Computed values

At the HSE06 ΔSCF level, an O atom (bonded to 1 Ga at 1.84 Å and 2 In at 2.12 to 2.17 Å; 5.5 Å from the defect's centre; 3.4 Å into the amorphous InGaZnO4 from the other interface) at an O vacancy (charge 0; 6.5 Å into the amorphous InGaZnO4 from the interface) in a stack of HfO2 on InGaZnO4 (both amorphous) (remark: atoms' shifts narrowly missed their lab check; one small model of the interface) shows an E_B − ⟨E_B⟩ for O 1s (average taken inside the amorphous InGaZnO4 without the defect) of -0.03 eV.

According to r²SCAN ΔSCF, an O atom (neighbours Ga at 1.82 Å (which has 4 O), Ga at 1.94 Å (4 O), Ga at 1.94 Å (5 O); H at 2.29 Å; 2.29 Å from the defect) at an O vacancy with one H 2.2 Å away (charge -1; as H on metal; the missing O was bonded to 2 Ga and 1 Zn; the metals nearest to the vacant site are Ga at 1.4 Å, Ga at 1.6 Å, Zn at 2.4 Å, Ga at 2.7 Å and Zn at 3.1 Å) in amorphous Ga-Zn oxide (Ga:Zn = 5:1) (remark: not checked against measurements; a learned potential made the glass; metals trap two of the electrons; without the cell's charged background, about 0.2 eV higher per unit of positive charge) has a ΔE_B(O 1s) with respect to the pristine-film O average of -0.70 eV.

According to PBEsol ΔSCF on HSE06 geometries, an O atom (bonded to 2 Si at 1.56 to 1.66 Å with an angle of 168°; 2.4 Å from the defect's centre; 3.2 Å into the amorphous SiO2 from the interface at the Ga face (0001) of GaN) at an O vacancy (charge +2; 2.5 Å into the amorphous SiO2 from the interface at the Ga face (0001) of GaN) in a stack of SiO2/GaN structure with polar interfaces (remark: atoms' shifts narrowly missed their lab check; one small model of the interface; a bond of the stack has broken; this charge may be bound only by the small cell) has an E_B − ⟨E_B⟩ for O 1s (average taken inside the amorphous SiO2 without the defect) of 1.93 eV, an O 1s binding energy shift due to initial-state effects, relative to the line averaged over the interior of the amorphous SiO2 before the defect is introduced of 2.24 eV and a core-hole relaxation contribution to the O 1s chemical shift vs. the defect-free a-SiO2 interior average of -0.31 eV.

According to PBEsol ΔSCF on r²SCAN+rVV10 geometries, an O atom (in C11H19O2; bonded to C, and to Zr of the surface; accepting an H bond from O; one of 2 alike) of reacted 2,2,6,6-tetramethyl-3,5-heptanedione (enol) (split into C11H19O2 (on Zr) and H (on O)) on hydroxylated (-111) surface of monoclinic ZrO2 with 4.5 bridging OH groups per nm² (surface concentration Γ = 0.56 nm⁻²) (remark: not checked against measurements; other products may be lower) has a core-level O 1s binding-energy shift (relative to O bonded to C in gaseous Hthd) of -0.69 eV.

According to r²SCAN ΔSCF, an O atom (neighbours Ga at 1.82 Å (which has 4 O), Zn at 1.99 Å (4 O), In at 2.10 Å (5 O); 2.57 Å from the defect) at an O vacancy (charge +2; the missing O was bonded to 2 In and 1 Ga; nearest metals In at 1.4 Å, In at 2.5 Å, Zn at 2.9 Å, Ga at 3.0 Å and Zn at 3.3 Å) in amorphous In-Ga-Zn-O (In:Ga:Zn = 5:1:3) (remark: not checked against measurements; a learned potential made the glass; includes a lasting rearrangement of the glass; without the cell's charged background, about 0.2 eV higher per unit of positive charge) has a ΔE_B(O 1s) with respect to the pristine-film O average of 0.17 eV.

At the PBEsol ΔSCF on HSE06 geometries level, an O atom (bonded to 3 Al at 1.76 to 1.91 Å; 2.7 Å from the defect's centre; 4.2 Å into the amorphous Al2O3 from the interface) at an O vacancy with added F (charge +1; 1.8 Å into the amorphous Al2O3 from the interface) in a stack of Al2O3 on In3GaZn2O8 (both amorphous) (remark: atoms' shifts narrowly missed their lab check; one small model of the interface; includes a wider rearrangement of the stack) shows a ΔBE (O 1s, same atom, with defect minus without) of 0.69 eV, an O 1s chemical shift due to initial-state effects, relative to the same atom in the defect-free system of 0.65 eV and a final-state term of ΔE_B(O 1s) relative to the same atom in the defect-free model of 0.04 eV.

According to PBEsol ΔSCF on r²SCAN geometries, a vanadium substitutional on Si in sinoite (Si2N2O) (charge +1, atom: O with 1 Si at 1.65 Å and 1 V at 1.73 Å, 1.7 Å from the defect) (remark: such values missed their lab check) has an O 1s core-level binding energy shift from the defect-free crystal of 0.30 eV.

According to HSE06 ΔSCF on r²SCAN geometries, an O atom (neighbours Ga at 1.91 Å (which has 5 O), Zn at 1.97 Å (4 O), Ga at 1.98 Å (4 O), In at 2.23 Å (6 O); 2.34 Å from the defect) at an O vacancy (charge 0; the missing O was bonded to 1 In, 2 Ga and 1 Zn; nearest metals In at 1.6 Å, Ga at 1.6 Å, Ga at 2.7 Å, Zn at 3.1 Å and Ga at 3.2 Å) in amorphous In-Ga-Zn-O (In:Ga:Zn = 3:2:1) (remark: not checked against measurements; a learned potential made the glass; the structure isn't a minimum in HSE06) has a ΔE_B(O 1s) with respect to the pristine-film O average of 0.30 eV.

At the LAK ΔSCF on r²SCAN geometries level, the O atom (of those within 4 Å) whose 1s level changes most at an O vacancy holding two H (charge 0) in amorphous In-Ga oxide (In:Ga = 1:5) (remark: not checked against measurements; a learned potential made the glass; some sites include a lasting rearrangement of the glass) shows a mean O 1s core-level binding-energy shift over 8 sites (relative to the O mean in the defect-free film) of -0.25 eV, a lowest O 1s core-level shift among 8 sites, relative to the mean O 1s binding energy of the defect-free film of -0.71 eV, an O 1s core-level shift (CLS) from the mean O 1s BE of the defect-free film, maximum across 8 sites of 0.58 eV and an O 1s XPS BE shift variability between sites (1 SD, n = 8) of 0.45 eV.

At the r²SCAN ΔSCF level, an O atom (bonded to 3 Hf at 1.99 to 2.04 Å; 2.5 Å from the defect's centre; 4.7 Å into the amorphous HfO2 from the electrode's outer plane) at an O vacancy (3.8 Å into the amorphous HfO2 from the electrode's outer plane) in a stack of amorphous HfO2 between Ti3AlC(001) electrodes (remark: atoms' shifts narrowly missed their lab check; one small model of the interface; the stack's own moments are left out) shows a ΔBE (O 1s, same atom, with defect minus without) of -0.17 eV.

At the r²SCAN ΔSCF on HSE06 geometries level, an O atom (bonded to 3 Al at 1.72 to 1.93 Å; 2.9 Å from the defect's centre; 2.9 Å into the amorphous Al2O3 from the interface) at an O vacancy with 2 N in place of 2 O beside it (charge +3; spin moment 1 μB; 0.5 Å into the amorphous Al2O3 from the interface) in a stack of Al2O3 on InGaZnO4 (both amorphous) (remark: atoms' shifts narrowly missed their lab check; one small model of the interface; the mean of any spin-split line; includes a wider rearrangement of the stack; an unsure alignment; atoms move off their sites) shows an E_B − ⟨E_B⟩ for O 1s (average taken inside the amorphous Al2O3 without the defect) of 0.91 eV.

According to HSE06 ΔSCF, an O atom (bonded to 2 Si at 1.60 to 1.62 Å with an angle of 161°; 4.1 Å from the defect's centre; 1.9 Å into the amorphous SiO2 from the interface) at a Si dangling bond (backed by three Si, a centre of the Pb family) (charge 0; spin moment 1 μB; 1.1 Å into the Si from the interface) in a stack of SiO2 on Si(111) (model 2) (remark: atoms' shifts narrowly missed their lab check; one small model of the interface; the mean of any spin-split line) has an E_B − ⟨E_B⟩ for O 1s (average taken inside the amorphous SiO2 without the defect) of -0.47 eV.

According to PBEsol ΔSCF on HSE06 geometries, an O atom (bonded to 1 H at 0.96 Å, 1 Ga at 1.86 Å and 1 Zn at 2.02 Å; bonded to the added H; 0.4 Å into the amorphous InGa3Zn2O8 from the interface) at Si on Ga's site with added H (charge +2; 1.8 Å into the amorphous InGa3Zn2O8 from the interface) in a stack of amorphous HfO2 on amorphous InGa3Zn2O8 (remark: atoms' shifts narrowly missed their lab check; one small model of the interface; includes a wider rearrangement of the stack) has a ΔBE (O 1s, same atom, with defect minus without) of 2.53 eV, an O 1s chemical shift due to initial-state effects, relative to the same atom in the defect-free system of 1.77 eV and a final-state term of ΔE_B(O 1s) relative to the same atom in the defect-free model of 0.76 eV.

According to PBEsol ΔSCF on HSE06 geometries, an O atom (bonded to 3 Zr at 2.06 to 2.35 Å; 2.5 Å from the defect's centre; 3.8 Å into the amorphous Hf0.5Zr0.5O2 from the SiO2/Hf0.5Zr0.5O2 interface nearest the channel's lower face) at an O vacancy (charge +2; 2.8 Å into the amorphous Hf0.5Zr0.5O2 from the SiO2/Hf0.5Zr0.5O2 interface nearest the channel's lower face) in a stack of Hf0.5Zr0.5O2/SiO2 gate stack on Si(001) (remark: atoms' shifts narrowly missed their lab check; one small model of the interface; atoms move off their sites; the defect has rebonded away from its first site; a final state kept from drawing electrons into an empty level; includes this model's interface dipole) has a ΔBE of O 1s (reference: mean line inside the a-SiO2 on top of the channel, defect absent) of -1.42 eV, an O 1s shift, initial-state part, relative to the mean line inside the defect-free amorphous SiO2 on the upper face of the channel of 0.13 eV and a ΔE_FS(O 1s) relative to the mean line in defect-free amorphous SiO2 on the channel's upper face of -1.55 eV.

According to r²SCAN ΔSCF on r²SCAN+rVV10 geometries, an O atom (in C6H15O3Ti; bonded to C and Ti) of the adsorbed product of the step O-Ti(OiPr)3* + H2O → O-Ti(OH)(OiPr)2* + iPrOH (earlier: Ti(OiPr)4 binds at O-H and loses OiPr as iPrOH) on amorphous InGaZnO4 with 6.9 OH per nm² (coverage 0.86 per nm²) (remark: not checked against measurements; one small patch, and a learned potential made the glass; the surface is metastable, as it has a lower form; the product may have lower forms) has a ΔE_B(O 1s) relative to O bonded to C and Ti in the free TTIP molecule of -0.42 eV, an initial-state part of the O 1s shift (relative to O bonded to C and Ti in gaseous Ti(OiPr)4) of 0.43 eV and a final-state (screening) part of the O 1s shift (relative to O bonded to C and Ti in gaseous Ti(OiPr)4) of -0.85 eV.

According to r²SCAN ΔSCF, the P_Si–La_Zr center in ZrSiO4 (I4_1/amd) (charge 0, atom: O with 1 P at 1.53 Å, 1 Zr at 2.26 Å and 1 La at 2.51 Å, 1.5 Å from the defect) (remark: such values missed their lab check) has an O 1s core-level binding energy shift from the defect-free crystal of 0.87 eV, an O 1s initial-state CLS vs. defect-free bulk of 0.60 eV and a core-hole screening component of the oxygen 1s XPS chemical shift vs. the defect-free crystal of 0.27 eV.

At the HSE06 ΔSCF on r²SCAN geometries level, the Ti_Hf–Sr_Hf center in monoclinic HfO2 (charge -2, atom: O with 1 Ti at 1.77 Å, 1 Hf at 2.12 Å and 1 Sr at 2.36 Å, 1.8 Å from the defect) (remark: such values missed their lab check) shows an oxygen 1s core-electron binding energy minus its value at the same site in the defect-free lattice of -0.50 eV and an O 1s binding energy minus its site-averaged value in the defect-free lattice of -0.76 eV.

At the HSE06 ΔSCF on r²SCAN+rVV10 geometries level, an O atom (in C12H28HfO4; bonded to C and Hf; one of 3 alike) of reacted Hf(OiPr)4 (split into C9H21HfO3 (on O) and C3H7O (on Si)) on amorphous SiO2 bearing 4.1 silicon-bound CH3 groups per square nanometer (surface concentration Γ = 0.34 nm⁻²) (remark: not checked against measurements; one small patch, and a learned potential made the glass; other products may be lower) shows a core-level O 1s binding-energy shift (relative to O bonded to C and Hf in gaseous Hf(OiPr)4) of -0.34 eV.

At the HSE06 ΔSCF on r²SCAN geometries level, an O atom (neighbours In at 2.03 Å (which has 5 O), In at 2.03 Å (6 O), In at 2.12 Å (5 O); 3.04 Å from the defect) at interstitial H (charge -1; as H on metal; nearest metals In at 1.7 Å, Zn at 2.2 Å, Ga at 3.0 Å, In at 3.1 Å and In at 3.5 Å) in amorphous In-Ga-Zn oxide (In:Ga:Zn = 10:1:1) (remark: not checked against measurements; a learned potential made the glass; usually not the lowest form at this charge; includes a lasting rearrangement of the glass; without the cell's charged background, about 0.2 eV higher per unit of positive charge) shows a ΔE_B(O 1s) with respect to the pristine-film O average of -0.44 eV.

At the r²SCAN ΔSCF on HSE06 geometries level, an O atom (bonded to 4 Hf at 2.16 to 2.22 Å; 4.1 Å from the defect's centre; 3.5 Å into the amorphous HfO2 from the interface) at an O vacancy (charge 0; 1.0 Å into the amorphous HfO2 from the interface) in a stack of (001)Si/HfO2 structure (remark: atoms' shifts narrowly missed their lab check; one small model of the interface) shows an E_B − ⟨E_B⟩ for O 1s (average taken inside the amorphous HfO2 without the defect) of 0.47 eV.

At the r²SCAN ΔSCF level, an O atom (neighbours Ga at 1.86 Å (which has 4 O), Zn at 1.94 Å (4 O), Zn at 2.01 Å (4 O), In at 2.32 Å (6 O)) in amorphous In-Ga-Zn-O (In:Ga:Zn = 1:1:2) (quenched sample no. 7, free of defects) (remark: not checked against measurements; a learned potential made the glass) shows a ΔE_B(O 1s) with respect to the pristine-film O average of 0.38 eV.

At the HSE06 ΔSCF on r²SCAN geometries level, Ge on Y's site next to Si on Y's site in cubic Y2O3 (Ia-3) (charge +2, on the Y site with 6 O at 2.25 to 2.33 Å, atom: O with 1 Ge at 1.78 Å and 2 Y at 2.36 to 2.39 Å, 1.8 Å from the defect) (remark: such values missed their lab check) shows an O 1s core-level binding energy shift from the defect-free crystal of 1.13 eV.

According to r²SCAN ΔSCF on r²SCAN+rVV10 geometries, an O atom (in Cl2MoO; bonded to Mo, and to Si and Co of the surface) of reacted MoOCl4 (split into Cl2MoO (on Co and Si), Cl (on Si) and Cl (on Co and Si)) on bare CoSi2(111) slab whose topmost trilayer is Si–Co–Si (surface concentration Γ = 0.91 nm⁻²) (remark: not checked against measurements; other products may be lower) has an O 1s binding energy shift relative to O bonded to Mo in gas-phase MoOCl4 (work function of the adsorbate-free surface added) of -3.33 eV, an O 1s BE shift, initial-state part (adsorbate-free surface WF added, reference: O bonded to Mo in gas-phase MoOCl4) of -1.23 eV and an O 1s BE shift due to final-state effects, referenced to O bound to Mo in MoOCl4 vapor (WF of the adsorbate-free surface added to the BE) of -2.10 eV.

According to PBEsol ΔSCF on HSE06 geometries, an O atom (bonded to 2 Al at 1.80 to 1.97 Å, 1 Ga at 1.89 Å and 1 Zn at 2.19 Å; 4.6 Å from the defect's centre; 0.4 Å into the amorphous Al2O3 from the interface) at an O vacancy (charge +2; 1.4 Å into the amorphous InGaZn4O7 from the interface) in a stack of Al2O3 on InGaZn4O7 (both amorphous) (remark: atoms' shifts narrowly missed their lab check; one small model of the interface) has an E_B − ⟨E_B⟩ for O 1s (average taken inside the amorphous Al2O3 without the defect) of 1.30 eV, an O 1s binding energy shift due to initial-state effects, relative to the line averaged over the interior of the amorphous Al2O3 before the defect is introduced of 1.83 eV and a core-hole relaxation contribution to the O 1s chemical shift vs. the defect-free a-Al2O3 interior average of -0.53 eV.